Calculated properties

1. Al2STe [P4/mmm]: PBEsol energy of formation -0.29 eV/atom